Calculated properties

Within HISS, tetragonal Au1 Zr8(110) surface in No. 139 (slab thickness = 13.5 Å) (remark: doubtful: it includes the strain energy of another functional's geometry) is found to have a surface energy of 1.8 J/m^2.

trigonal Ge1 I1 O6 Rb1(11-20) surface in No. 149 (slab thickness = 5.1 Å) was studied in PBEsol, where its surface energy equals 0.7 J/m^2.

Within PBEsol, orthorhombic Al3 Ir1(001) surface in No. 63 (slab thickness = 8.4 Å) is found to have a surface energy of 2.0 J/m^2.

Within PBEsol, rhombohedral Au1 Co1 Sn6(11-20) surface in No. 148 (slab thickness = 12.6 Å) is found to have a surface energy of 0.7 J/m^2.

monoclinic Ca4 In1 Pd1(001) surface in No. 15 (slab thickness = 5.6 Å) was studied in rev-vdW-DF2 (remark: doubtful: it includes the strain energy of another functional's geometry), where its surface energy equals 0.7 J/m^2.

Within LDA, monoclinic Al2 Ca3 Ga4(010) surface in No. 12 (slab thickness = 4.4 Å) (remark: doubtful: it includes the strain energy of another functional's geometry) is found to have a surface energy of 1.1 J/m^2.

Within r2SCAN, tetragonal Hf1 S8 Sn2 Zr1(100) surface in No. 119 (slab thickness = 12.5 Å) is found to have a surface energy of 0.3 J/m^2.

Within PBEsol, the (100) surface of IrRh3 in I4/mmm (5.7 Å film) is found to have a surface energy of 2.9 J/m^2.

The (10-10) surface of Rb2Sb2Al2O7 in P-3m1 (14.8 Å film) was studied in PBEsol+D3(BJ) (remark: doubtful: it includes the strain energy of another functional's geometry), where its surface energy equals 1.5 J/m^2.

Within r2SCAN+SOC, hexagonal C2 P1 Si1 Zr4(11-20) surface in No. 187 (slab thickness = 5.0 Å) (remark: doubtful: it includes the strain energy of another functional's geometry) is found to have a surface energy of 2.1 J/m^2.

Within r2SCAN, the (11-20) surface of SrAuP in P63/mmc (4.3 Å film) is found to have a surface energy of 0.9 J/m^2.

tetragonal Al1 Mg1 Pt2(100) surface in No. 139 (slab thickness = 8.2 Å) was studied in vdW-DF3-opt2 (remark: doubtful: it includes the strain energy of another functional's geometry), where its surface energy equals 1.6 J/m^2.